Within DD-RSH-CAM, the point defect Rh_Ga in zincblende GaP (space group F-43m, cubic) is found to have a distance from the Rh atom to its nearest neighbour, P (charge +2) of 2.26 Å, a displacement of the Rh atom from the lattice site (charge +2) of 0.09 Å, a distance from the Rh atom to its nearest neighbour, P (charge +1) of 2.27 Å, a displacement of the Rh atom from the lattice site (charge +1) of 0.03 Å, a distance from the Rh atom to its nearest neighbour, P (charge 0) of 2.25 Å and a displacement of the Rh atom from the lattice site (charge 0) of 0.25 Å.